First-principles data

Q: What does rev-vdW-DF2 give for the band of the scissor of SiH2 bonded to I and O (one mode per cell) at the reacting site before the step O-SiH2I* + H2O → O-SiH2(OH)* + HI (earlier: SiH2I2 binds at O-H and loses I as HI) on SiO2(101) (α-cristobalite, 4.9 single silanols/nm²) (1.6 nm² supercell) (remark: not checked against measurements)?
A: The out-of-plane IR intensity per cell is 8.3 km/mol.

Q: What does DFT-LDA give for t-phase Hf0.5Zr0.5O2 (P42/nmc) with 3.12% Sr (cation-site basis) and 1.56% compensating O vacancies (O-site basis) (epitaxially strained to the (001) plane of the polar phase at -2% biaxial strain, in its own lowest-energy orientation, single Zr16Hf15SrO63 SQS) (remark: the same calculation in r2SCAN+rVV10 missed its lab check; linear only in small fields)?
A: The εr^S (static, mean) is 46.0, the out-of-plane static dielectric constant at fixed strain, with the fourfold axis along the film normal is 21.6, the smallest principal value of εr^S (static) is 21.5, the intermediate principal static dielectric constant at constant strain is 47.5 and the largest principal static dielectric constant at fixed strain is 68.9.

Task: estimate the r²SCAN ΔSCF on r²SCAN+rVV10 geometries result for a Cl atom (bonded to Al; one of 2 alike) of intact adsorbed AlCl3 on O-covered Ir(111) (0.25 ML, fcc sites, 2×2) (adsorbed at a surface density of 0.98 × 10¹⁴ per cm²) (remark: its lab check passed, but had no case like this).
Answer: Cl 2p3/2 core-level binding energy relative to EF (calibrated against one experimental peak) 198.25 eV

Q: What does HSE06 hybrid DFT give for F on O's site in amorphous In-Ga-Zn oxide (In:Ga:Zn = 1:2:1) (mean over 3 sites with 1 In + 1 Ga + 1 Zn around the defect's anion, Fermi level at the conduction band minimum, against ½F2 and ½O2) (remark: a learned potential made the glass; not checked against measurements)?
A: The formation energy at charge +1 is -0.58 eV.

Q: What does HSE06 on r²SCAN geometries give for an O atom (bonded to 3 In and 1 Ga; 3.68 Å from the defect) at an O vacancy (charge 0; the missing O was bonded to 3 Ga; nearest metals Ga at 1.5 Å, Ga at 1.7 Å, Ga at 2.5 Å, In at 3.0 Å and Ga at 3.3 Å) in amorphous indium-gallium oxide (1:1 In:Ga) (remark: such values missed their lab check; a learned potential made the glass)?
A: The oxygen-17 quadrupolar coupling C_Q is -2.00 MHz.

Q: What does PBE0-D3(BJ)//ωB97X-D3(BJ) give for the gas-phase ion-pair formation e⁻ + Al(EtCp) → Al⁺ + EtCp⁻ + e⁻ (remark: not checked against measurements)?
A: The thermochemical onset at 0 K is 8.36 eV.

Q: What does PBEsol ΔSCF on r²SCAN+rVV10 geometries give for a surface Zr atom (bonded to 6 O, and to O of the adsorbate; 1.3 Å below the adsorbate-free surface's top heavy atom) beside the adsorbed product of the step O-HfCl3* + H2O → O-HfCl2(OH)* + HCl (earlier: HfCl4 binds at O-H and loses Cl as HCl) on hydroxylated monoclinic ZrO2(-111) surface (4.5 bridging OH/nm²) (adsorbed at a surface density of 0.75 × 10¹⁴ per cm²) (remark: its lab check passed, but had no case like this; its calibration, in a metal, may not carry over; the product may have lower forms; less sure for a transition metal in a compound)?
A: The binding energy Eb of the zirconium 3d5/2 level with respect to the vacuum level of the surface without adsorbates (calibrated to one measured line) is 185.86 eV.

Task: estimate the HSE06 ΔSCF on r²SCAN+rVV10 geometries result for a surface Si atom (bonded to H, Si and Ge, and to C of the adsorbate; level with the adsorbate-free surface's top heavy atom) beside reacted hexafluorobutadiene (inserted into a surface Ge-Si bond) on H-terminated Si0.5Ge0.5(100)-(2×1) (one H per dimer atom) (adsorbed at a surface density of 0.82 × 10¹⁴ per cm²) (remark: its lab check passed, but had no case like this; one random arrangement of the alloy; other products may be lower).
Answer: binding energy Eb of the silicon 2p3/2 level with respect to the vacuum level of the surface without adsorbates (calibrated to one measured line) 104.59 eV and silicon 2p3/2 core-electron binding energy shift (ΔCEBE) from the same level in the substrate 0.59 eV

Task: estimate the RPBE on r²SCAN geometries result for the recoil ejection of OH from the surface of aminated monoclinic HfO2(001), with 3.8 bridging NH2 and 3.8 bridging OH per nm² (center-of-mass impulse on OH along the outward normal, with its O atom 1.69 Å below the highest atom and 2 O-Hf bonds to the substrate, cell area 1.06 nm², T = 0 K) (remark: not checked against measurements).
Answer: neutral OH removal energy at frozen geometry 5.87 eV

Task: estimate the r2SCAN meta-GGA result for an O atom (bonded to 1 In, 1 Ga and 2 Zn; 3.81 Å from the defect) at interstitial H (charge -1; as a hydroxyl; nearest metals Zn at 2.5 Å, Ga at 2.6 Å, Ga at 2.6 Å, Zn at 2.7 Å and In at 3.0 Å) in InGaZnO4 (amorphous) (remark: such values missed their lab check; a learned potential made the glass; it may ionize in a larger cell; metals trap two of the electrons, and in HSE06 such forms are almost never as stable as charge +1; includes a lasting rearrangement of the glass).
Answer: oxygen-17 quadrupolar coupling C_Q 2.61 MHz and quadrupolar asymmetry 0.60

Task: estimate the ωB97M-V//ωB97X-D3(BJ) result for gaseous MoO(OH)2 (name: dihydroxooxomolybdenum) (remark: a ground state's spin is unsure).
Answer: Mo 4d weight in the hole orbital created by vertical ionization 70 %, O 2p weight in the hole orbital created by vertical ionization 25 %, proportion of the orbital losing an electron on vertical ionization that is not described by the free atoms' occupied shells 4 % and root-mean-square orbital radius r_rms of the electron removed by vertical ionization 1.4 angstrom

Q: What does r2SCAN meta-GGA give for interstitial O in a stack of amorphous Ta2O5 between TiN(001) electrodes with 5.2 more O per nm² (2.3 Å inside the electrode from interface 1, 8.6×10¹³ per cm²) (remark: one site in one model; the defect moves or rebonds away from this site)?
A: The minimum bond length at the O atom (O–Ti bond) is 2.13 angstrom and the Bader charge on O is -1.42 e.

Task: estimate the r²SCAN with semicore states result for an O atom (bonded to 3 In and 1 Zn at 1.92 to 2.22 Å) in amorphous In-Ga-Zn oxide (In:Ga:Zn = 4:2:3) (defect-free, quenched sample 5) (remark: such values missed their lab check; a learned potential made the glass).
Answer: oxygen-17 quadrupolar coupling C_Q 2.36 MHz

Task: estimate the HSE06 on r²SCAN geometries result for a Ga atom (bonded to 4 O; 4.00 Å from the defect) at interstitial H (charge -1; as a hydroxyl; nearest metals Ga at 2.4 Å, Zn at 2.6 Å, In at 2.9 Å, Zn at 3.0 Å and Zn at 3.0 Å) in amorphous phase of In-Ga-Zn-O with 1:3:2 cation stoichiometry (remark: such values missed their lab check; a learned potential made the glass; metals trap two of the electrons, and in HSE06 such forms are almost never as stable as charge +1; includes a lasting rearrangement of the glass).
Answer: C_Q(⁷¹Ga) -11.5 MHz

Task: estimate the r²SCAN+rVV10 result for the reaction H2S(g) → SH* + H* (dissociative adsorption) at the two atoms of one dimer (bare As and bare As) on clean GaAs(001)-β2(2×4) (topmost dimer, cell area 2.55 nm²) (remark: not checked against measurements).
Answer: E_rxn (product vs. separated reactants) 0.31 eV

Q: What does r²SCAN-D4/SMD//B3LYP-D4 with no outer waters give for the formation of [Ge(C2H5O2)(OH)3] and H2O from [Ge(OH)4] and C2H6O2 in aqueous solution (ligand, in any protonation state: ethylene glycol) (remark: not checked against measurements, and ωB97M-V/SMD's mean absolute error on binding constants is 8.1 log units)?
A: The log K at 25 °C is -1.7.